Calculated properties

Task: estimate the DFT (r2SCAN) result for As1 Be1 K1 O4 (#82).
Answer: shear elastic modulus 23 GPa and elastic modulus 63 GPa

Q: What does DFT (r2SCAN) give for trirutile-type magnesium ditantalate?
A: The shear elastic modulus is 102 GPa and the elastic modulus is 260 GPa.

Task: estimate the r²SCAN+rVV10 result for MoAl31Bi16P16 (C2).
Answer: shear elastic modulus 34 GPa and elastic modulus 88 GPa

Q: What does r²SCAN+rVV10 give for SbAs3Se6 (P21)?
A: The shear elastic modulus is 13 GPa and the elastic modulus is 33 GPa.

Q: What does r²SCAN+rVV10 give for Ag3 F7 In1 (#8)?
A: The shear elastic modulus is 14 GPa and the elastic modulus is 39 GPa.

Task: estimate the r²SCAN+rVV10 result for In31 P32 V1 (#215).
Answer: shear elastic modulus 33 GPa and elastic modulus 87 GPa

Task: estimate the DFT (r2SCAN) result for PrMg3Ni (Cmmm).
Answer: shear elastic modulus 24 GPa and elastic modulus 63 GPa

Q: What does DFT (r2SCAN) give for S1 Sb4 Sc5 (#139)?
A: The shear elastic modulus is 44 GPa and the elastic modulus is 110 GPa.